Simulation summary

Within r²SCAN, MgGeSb2 in Pna21 is found to have a hole mass (harmonic mean over directions) of 0.164 m_e.
Within SevenNet-0 (machine-learned potential), Al2O2Se in I4/mmm, #139 is found to have an energy of formation of -1.93 eV/atom.